DFT results

formula & case & theory & remark & result \\
\hline
the reaction CH2N* → CH2* + N* on Ni-terminated δ-Ni2Si(100) (axes b < a < c) & - & harmonic transition-state theory on r2SCAN+rVV10//rev-vdW-DF2 & the same calculation in rev-vdW-DF2 missed its lab check on barriers & log₁₀ of the forward rate constant k$_{f}$ (s⁻¹) at 200 °C -2.0; log₁₀ of the forward rate constant k$_{f}$ (s⁻¹) at 300 °C 0.5; log₁₀ of the forward rate constant k$_{f}$ (s⁻¹) at 400 °C 2.2; log10 of the reverse rate constant in s⁻¹ at 300 °C, per site at unit coverages 3.7 \\
amorphous Si3N4 with 4.3 NH2 and 4.3 NH per nm² & MoO2Br2 adsorbed on a full inhibitor layer of acetylacetone (enol) (bound by Hacac + NH2* → C5H7O2* + NH3; 3.4 per nm²), 1.16 nm² cell & transition-state theory on optB88-vdW//r2SCAN+rVV10 & not checked against measurements; one patch of a glass that a learned potential made; the slab has a lower form; with estimated vibrations & Arrhenius activation energy E$_{a}$,des for desorption of the intact molecule, T = 400 °C 0.96 eV; log10 of the rate constant for non-dissociative desorption in s⁻¹ at 250 °C 8.0; log10 of the rate constant for non-dissociative desorption in s⁻¹ at 400 °C 10.1; log10 of the rate constant for non-dissociative desorption in s⁻¹ at 550 °C 11.4 \\